Calculated properties

- Na2HOBr (P21/m, monoclinic): SevenNet-0 (machine-learned potential) bulk modulus 22 GPa
- In4BAs4Sb (R3m): DFT-PBEsol bulk modulus 57 GPa
- Nb3Zr3SiAs2 (P-62m, hexagonal): SevenNet-0 (machine-learned potential) bulk modulus 139 GPa
- MoNiCu2 (P4mm): DFT-PBEsol bulk modulus 208 GPa
- RbAuS (Cmcm): DFT-PBEsol bulk modulus 15 GPa
- GaAlIn2S4 (P1, triclinic): PET-OMat-S (machine-learned potential) bulk modulus 12 GPa
- Al3Ga4N3Sb4 (R3m, rhombohedral): DFT-PBEsol bulk modulus 58 GPa
- GaTa4GeC2 (P-6m2, hexagonal): DFT-PBEsol bulk modulus 215 GPa
- Sn2Ag2LaSr (P-3m1, trigonal): hybrid DFT (HSE06) bulk modulus 48 GPa
- BiNbO4 (C2/c): MACE-MPA-0 (machine-learned potential) bulk modulus 129 GPa
- AgNiCaSi2 (I-4m2, tetragonal): HSE12s bulk modulus 97 GPa
- Sn2IrCo3Sc6 (I4mm, tetragonal): DFT-PBEsol bulk modulus 98 GPa